Simulation summary

O vacancy with added Cl near the interface of orthorhombic Hf0.5Zr0.5O2(100) on amorphous SiO2, 0.7 Å into the orthorhombic Hf0.5Zr0.5O2 from interface 1; hybrid DFT (HSE06) (remark: one site in one model; this method missed its lab check); isotropic Zr-91 hyperfine coupling of the atom with the most spin (charge state 0) 84.0 MHz
InGaZnO4 with an amorphous structure, Ga atom (bonded to 4 O; 3.54 Å from the defect) at an O vacancy holding two H (charge 0; as two H on metals; the missing O was bonded to 1 In and 2 Ga; nearest metals Ga at 2.0 Å, Ga at 2.0 Å, In at 2.4 Å, Zn at 2.9 Å and Zn at 3.0 Å); HSE06 on r2SCAN geometries (remark: such values missed their lab check; a learned potential made the glass); quadrupole coupling C_Q of ⁷¹Ga 12.4 MHz
low-cristobalite SiO2 (101) facet carrying trimethylsilyloxy groups at 2.4/nm² and OH at 2.4/nm², C atom (bonded to 3 H and Al; one of 3 alike) of intact adsorbed AlMe3, coverage 0.61 per nm²; r2SCAN+rVV10 (remark: one of several forms of this termination); shortest bond length C-H 1.09 Å; longest bond length C-H 1.10 Å; bond length C-Al 1.98 Å; height above the adsorbate-free surface's top heavy atom -0.5 Å
bcc lithium metal, r2SCAN structure; r2SCAN + Boltzmann transport with a constant mean free path (remark: this method missed its lab check); ordinary weak-field Hall coefficient at 295 K (negative if electron-like) -1.31 ×10⁻¹⁰ m³/C
a-GaZnO (Ga:Zn = 1:2), O atom (bonded to 2 Ga and 1 Zn at 1.83 to 1.96 Å), defect-free, quenched sample 2; DFT (r2SCAN) (remark: such values missed their lab check; a learned potential made the glass); quadrupole coupling C_Q of ¹⁷O 5.82 MHz; field-gradient asymmetry η 0.33
N on O's site in amorphous In-Ga-Zn oxide (In:Ga:Zn = 3:1:2), mean over sites; hybrid DFT (HSE06) (remark: a learned potential made the glass; not checked against measurements, and a related check on crystals missed; the sites that gave a value needn't be typical); reaction energy of filling the O vacancy (negative if favourable) (from ½N2, charge 0 when empty and -1 when filled, Fermi level at the conduction band minimum) 1.06 eV; reaction energy of filling the O vacancy (negative if favourable) (from ½N2, charge +2 when empty and -1 when filled, Fermi level at the conduction band minimum) 1.09 eV
CH3C(N)NH2(a) → CH3C(N)NH(a) + H(a) on the Co(0001) facet; harmonic transition-state theory on RPBE//rev-vdW-DF2; log10 of the forward rate constant in s⁻¹ (200 °C) 0.4; log10 of the forward rate constant in s⁻¹ (300 °C) 2.5; log10 of the forward rate constant in s⁻¹ (400 °C) 4.0; log10 of the backward rate constant in s⁻¹ (300 °C, per site at unit coverages) 4.5
(0001) surface of β-Si3N4 covered by 6.0 NH2 and 6.0 NH per nm², reaction N-H* + Si2Cl6 → N-SiCl3* + SiHCl3 (first ligand exchange; SiCl3 = trichlorosilyl), 1.50 nm² cell; RPBE//r2SCAN+rVV10 (remark: not checked against measurements); reaction energy (from the separated reactants to the separated products) -0.54 eV; reaction energy (from the separated reactants to the adsorbed products, before desorption) -0.01 eV; desorption energy of the gaseous product -0.53 eV
amorphous indium gallium zinc oxide with an atomic ratio of In:Ga:Zn = 2:1:1, 12 O atoms (those within 4 Å of the defect) at interstitial H (charge -1; as H on metal; nearest metals Ga at 1.7 Å, Ga at 1.7 Å, Ga at 2.8 Å, Ga at 3.1 Å and Zn at 3.3 Å); DFT (r2SCAN) (remark: not checked against measurements; a learned potential made the glass; usually not the lowest form at this charge; without the cell's charged background, about 0.2 eV higher per unit of positive charge); mean initial-state O 1s binding-energy shift (relative to the same atoms without the defect) -0.01 eV
cyclo-CCHCH2CHCHCHCH2CH adsorbed on Rh(111); optB88-vdW//rev-vdW-DF2 (remark: the same calculation in rev-vdW-DF2 missed its lab check); formation energy (against CH4(g) and H2(g)) 6.80 eV
gas-phase ion-pair formation e⁻ + AlH(SMe) → Al(SMe)⁺ + H⁻ + e⁻; B2GP-PLYP-D3(BJ)//ωB97X-D3(BJ) (remark: not checked against measurements); thermochemical threshold energy at 0 K 9.40 eV
amorphous indium gallium zinc oxide with an atomic ratio of In:Ga:Zn = 4:2:3, In atom (neighbours O at 2.02, 2.13, 2.17, 2.26 and 2.31 Å; H at 1.92 Å; nearest metal Ga at 3.10 Å; 1.92 Å from the defect) at an O vacancy holding one H (charge +1; as H on metal; the missing O was bonded to 3 In and 1 Zn; nearest metals In at 2.1 Å, In at 2.3 Å, Zn at 2.3 Å, In at 2.4 Å and Zn at 3.2 Å); DFT (r2SCAN) (remark: such values missed their lab check, which had only other elements; a learned potential made the glass); quadrupole coupling C_Q of ¹¹⁵In 236 MHz; field-gradient asymmetry η 0.75